rutile VO$_2$ [P4$_2$/mnm, #136] by PBE+rVV10L → density of electronic states g(E) within roughly 0.4 eV on either side of the Fermi level 0.523 states/eV per atom, near-E$_F$ spin polarization 78.61 %, maximum local spin moment 1.027 Bohr magnetons
AlTa$_3$C$_2$ [P6$_3$/mmc, #194], point defect W$_{Ta}$ (6-fold site), 5.56% W by PBE → density of electronic states g(E) within roughly 0.4 eV on either side of the Fermi level 0.223 states/eV per atom
TiSSe [P3m1, #156], point defect Bi$_{Se}$ (site 3 of 3), 1 in 12 by optB88-vdW → density of electronic states g(E) within roughly 0.4 eV on either side of the Fermi level 0.360 states/eV per atom
Nb$_2$CN [R$\bar{3}$m, #166], point defect V$_{Nb}$ (q = 0), 28-atom cell by PBE → density of electronic states g(E) within roughly 0.4 eV on either side of the Fermi level 0.335 states/eV per atom
CrTaS4 [P-6m2] by rev-vdW-DF2 → density of electronic states g(E) within roughly 0.4 eV on either side of the Fermi level 0.436 states/eV per atom
TaMoC2 [Imm2], W substituting for Ta, 25% W by PBE → density of electronic states g(E) within roughly 0.4 eV on either side of the Fermi level 0.455 states/eV per atom
TiCrO4 [Cmmm] by PBE → density of electronic states g(E) within roughly 0.4 eV on either side of the Fermi level 0.316 states/eV per atom, near-E$_F$ spin polarization 99.94 %, maximum local spin moment 2.062 Bohr magnetons
Hf [Cmcm] by PBE → density of electronic states g(E) within roughly 0.4 eV on either side of the Fermi level 0.864 states/eV per atom
VTaNbC3 [P3m1], neutral V-on-Nb antisite, 24-atom cell by r2SCAN+rVV10 → density of electronic states g(E) within roughly 0.4 eV on either side of the Fermi level 0.410 states/eV per atom
NiTiSi$_2$ [Pmmm, #47], point defect Zn$_{Ni}$, 1 in 8 by r2SCAN → density of electronic states g(E) within roughly 0.4 eV on either side of the Fermi level 0.437 states/eV per atom
hexagonal close-packed Zr, point defect Ti$_{Zr}$, 1 in 36 by r2SCAN → density of electronic states g(E) within roughly 0.4 eV on either side of the Fermi level 1.050 states/eV per atom
AlTi$_4$GeC$_2$ [P$\bar{6}$m2, #187], under -1.2% of biaxial strain in the (0001) plane (on the ordered crystal's own axes) by LDA → density of electronic states g(E) within roughly 0.4 eV on either side of the Fermi level 0.405 states/eV per atom
TaHfTe$_4$ [P$\bar{3}$m1, #164], point defect V$_{Hf}$ (q = 0), 24-atom cell by PBE+D3(BJ) → density of electronic states g(E) within roughly 0.4 eV on either side of the Fermi level 0.611 states/eV per atom
Mo$_2$Si$_3$C$_5$ [Imm2, #44] by r2SCAN+rVV10 → density of electronic states g(E) within roughly 0.4 eV on either side of the Fermi level 0.309 states/eV per atom
CSi$_7$ [P$\bar{4}$m2, #115] by LAK → density of electronic states g(E) within roughly 0.4 eV on either side of the Fermi level 0.023 states/eV per atom
V$_2$Hf$_2$GeSi [P4mm, #99], point defect Vac$_{Hf}$ (q = 0) (13-fold site), 24-atom cell by LDA → density of electronic states g(E) within roughly 0.4 eV on either side of the Fermi level 0.638 states/eV per atom
PtZr$_3$S$_4$Te$_4$ [Pm, #6] by r2SCAN+rVV10 → density of electronic states g(E) within roughly 0.4 eV on either side of the Fermi level 0.174 states/eV per atom
SrAuSi3 [I4mm] by r2SCAN+D3(BJ) → density of electronic states g(E) within roughly 0.4 eV on either side of the Fermi level 0.250 states/eV per atom
TiBeB [P$\bar{6}$m2, #187], point defect Ti$_{Be}$ (q = 0), 24-atom cell by PBE → density of electronic states g(E) within roughly 0.4 eV on either side of the Fermi level 0.357 states/eV per atom
TaZrB$_2$ [R$\bar{3}$m, #166] by r2SCAN → density of electronic states g(E) within roughly 0.4 eV on either side of the Fermi level 0.325 states/eV per atom
A15 Nb3Al [Pm-3n] by r2SCAN → density of electronic states g(E) within roughly 0.4 eV on either side of the Fermi level 1.221 states/eV per atom
hP12-WB$_2$ [P6$_3$/mmc, #194], point defect Al$_{B}$ (site 3 of 3), 12.5% Al by PBE → density of electronic states g(E) within roughly 0.4 eV on either side of the Fermi level 0.408 states/eV per atom
BeGeCTe [I2$_1$2$_1$2$_1$, #24], under +3% of biaxial strain in the (010) plane (on the ordered crystal's own axes) by PBE (remark: doubtful: the average over energy may be far from the value at the Fermi level itself, and can even change the other way) → density of electronic states g(E) within roughly 0.4 eV on either side of the Fermi level 0.181 states/eV per atom
In$_2$SbBi [P4mm, #99] by r2SCAN+D3(BJ) (remark: doubtful) → density of electronic states g(E) within roughly 0.4 eV on either side of the Fermi level 0.244 states/eV per atom